LDA gives a neutral S-on-Sb antisite (site 2 of 2) in a sheet of Sb2S3 (30-atom cell, S-rich) (remark: doubtful: it includes the strain energy of another functional's geometry) a formation energy of 1.3 eV.

DSH predicts that a neutral S vacancy (site 7 of 8) in Hg3Zn5S8 [Pm] (32-atom cell) has a theoretical largest gap near E_F of 2.522 eV and a theoretical ε(lowest unoccupied) − ε(highest occupied) of 2.522 eV.

HSE gives a (001)-oriented Ca₂ScO₃ surface [No. 71] (film thickness 14.8 Å) a workfunction of 3.4 eV.

GGA-PBEsol predicts that a (112̄0)-oriented Al₃B₂As₅ surface [No. 160] (film thickness 3.7 Å) has a surface energy of 0.5 J m-2.

r2SCAN+SOC predicts that BaPdInSn₂ [No. 107] (remark: doubtful: it includes the strain energy of another functional's geometry) has an E_form of -0.7 eV atom⁻¹.

HSE predicts that Ni₂FeTaO₆ [No. 146] has a theoretical largest gap near E_F of 3.528 eV, a theoretical ε(lowest unoccupied) − ε(highest occupied) of 3.528 eV and a largest local spin magnetic moment μ_spin of 4.116 μ_B.

rev-vdW-DF2 gives Pd₆AuIn₈ [No. 148] (remark: doubtful: it includes the strain energy of another functional's geometry) an E_form of -0.4 eV atom⁻¹.

HSE predicts that a neutral Sb vacancy in K4Ag2SbBi [Amm2] (32-atom cell) has a largest local spin magnetic moment μ_spin of 0.042 μ_B.

r2SCAN+SOC gives HfPt2 [I4/mmm] a density of electronic states g(E) within roughly 0.2 eV on either side of the Fermi level of 0.588 states/eV per atom and a Fermi-surface average of v_F of 3.748 10⁵ m/s.

r2SCAN+SOC predicts that F substituting for B in VB2 [P-3m1] (1 in 36) has a substitution energy E_sub of 3.0 eV.

HSE gives a neutral Mg-on-Mn antisite in Li2MgMnF6 [R3] (40-atom cell, from the pure elements) (remark: doubtful: it includes the strain energy of another functional's geometry) a formation energy of -2.4 eV.

r²SCAN predicts that a Mo atom occupying a W lattice site (Mo_W) in WMn₂Si [No. 225] (on 1 of 8 sublattice sites) has a lattice constant a of 5.748 Å, a mean dopant-site bond length (CN = 8) of 2.489 Å and a change in average atomic volume of -0.049 %.

GGA-PBEsol gives Ti₄GaGeN₂ [No. 187] a density of electronic states g(E) within roughly 0.2 eV on either side of the Fermi level of 0.472 states/eV per atom, a Voigt–Reuss–Hill shear modulus of 107.7 GPa, an E_VRH of 268.8 GPa, a c11 of 296.9 GPa, a c12 of 108.1 GPa and a c13 of 120.5 GPa.

r2SCAN+D3(BJ)-ATM gives an ultrathin sheet of Hf₂Zr₃Se₁₀ [No. 12] (1L) an E_form of -1.5 eV atom⁻¹.

r²SCAN gives an Ir atom occupying a Rh lattice site (Ir_Rh) in V₇Rh [No. 229] (on 1 of 4 sublattice sites) a substitution energy E_sub of -0.8 eV.

LDA gives a (010)-oriented PbCd₂ZnSe₄ surface [No. 8] (film thickness 4.2 Å) (remark: doubtful: it includes the strain energy of another functional's geometry) a surface energy of 0.3 J m-2.

HSE gives the (010) surface of Hf3Rh2CuGaAl2 [Amm2] (12.4 Å film) a theoretical band gap E_g of 0.0 eV.

optB88-vdW predicts that a (112̄0)-oriented BaRuPtO₆ surface [No. 149] (film thickness 10.5 Å) has an E_vac − E_VBM of 5.4 eV.

PET-OMAD-S (machine-learned potential) gives LaRu₂B₂ [No. 70] an E_form of -0.5 eV atom⁻¹.

GGA-PBEsol predicts that LaAgSeTe [No. 166] has a lowest q = 0 optical phonon frequency ν_opt (minus sign if imaginary) of 15.54 cm^-1.

HSE predicts that a (110)-oriented Hf₂MnRh surface [No. 123] (film thickness 6.7 Å) (remark: doubtful: it includes the strain energy of another functional's geometry) has a surface energy of 1.8 J m-2.

r2SCAN+rVV10 predicts that a sheet of CoSb2O3Br2 [P-1] (1 layer) (remark: not the ground state) has an E_vac − E_VBM of 5.7 eV.

PET-OMAD-S (machine-learned potential) predicts that TaRu3Ge2 [P4/mmm] has a c44 of 84.72 GPa, a Voigt-Reuss-Hill Poisson ratio ν_VRH of 0.331, a polycrystalline longitudinal sound velocity of 5.385 km/s, a transverse elastic wave velocity in the polycrystal of 2.705 km/s and a θ_D from the mean sound velocity of 374.2 K.

r²SCAN predicts that SrBe₂P₂ [No. 139] has a theoretical largest gap near E_F of 1.025 eV and a theoretical ε(lowest unoccupied) − ε(highest occupied) of 1.025 eV.